DFT results

1. tungstenite (tungsten disulfide) (P6$_{3}$/mmc), C-on-S substitution paired with a Mo-on-W substitution, 2H phase, experimental lattice parameters, 0 charge state, Cs symmetry: RPBE average distance between the defect C atom and 2 neighboring W atoms 2.026 angstrom